| Formula | Space group | System | Functional | Result |
|---|---|---|---|---|
| Hf₃Co₂Cu | #123 | - | SevenNet-l3i5 (machine-learned potential) | elastic tensor component C11 143.8 GPa; elastic tensor component C12 96.80 GPa; elastic tensor component C13 110.1 GPa; elastic tensor component C33 162.9 GPa; elastic tensor component C44 -7.70 GPa |
| LiHfRhPb | F-43m | - | TM | electron effective mass 2.26 m₀ |
| CsGaS₂ | #5 | on the lattice of CsGaSe2 | r²SCAN | computed minimum direct band gap 3.346 eV |
| MgLaIr₂Ge₂ | #164 | - | vdW-DF-cx | DOS near E_F (about ±0.2 eV) 0.499 states/eV per atom |